{"formula": "PbSi₅", "sg": "C2/m", "xc": "DFT-LDA", "calculated VBM–CBM gap [eV]": 0.00}
{"formula": "2H-BaNiO₃", "case": "-1.5% equibiaxial strain in (101̄0)", "xc": "HSE12s", "calculated minimum direct band gap [eV]": 3.491}